DFT results

tetragonal Ba$_{2}$PbSnO$_{6}$ [P4/mmm], +1% equibiaxial strain in (001)
functional: DFT-r2SCAN
remark: doubtful
density of states within about 0.2 eV of the Fermi level: 0.031 states/eV per atom

cubic CoPtNi$_{6}$ [Fm$\bar{3}$m]
functional: WC
density of states within about 0.2 eV of the Fermi level: 1.513 states/eV per atom
spin polarisation near the Fermi level: -77.83 %
largest spin moment on one atom: 1.854 μB

hexagonal WSb [P$\bar{6}$m2], pressurized to 10 GPa
functional: DFT-PBE
density of states within about 0.2 eV of the Fermi level: 0.858 states/eV per atom
mean Fermi velocity: 5.331 10⁵ m/s

Ag (silver), uniaxial [110] strain of +1.5%
functional: SCC-DFTB (tight binding)
density of states within about 0.2 eV of the Fermi level: 0.337 states/eV per atom
mean Fermi velocity: 11.65 10⁵ m/s
energy relative to the unstrained cell: -1.076 meV/atom
uniaxial stress, positive in tension: -0.135 GPa